Computed values

Calculations on MoTa(010) surface (space group Cmmm) (14.0 Å thick) with DFT-PBE yield a mean density of states in a window of roughly ±0.2 eV centred on EF of 0.796 states/eV per atom. Calculations on a 2D sheet of MoReSe4 (space group Cm) (thickness 1 layer) with PBE+D3(BJ) yield a work function of 4.33 eV.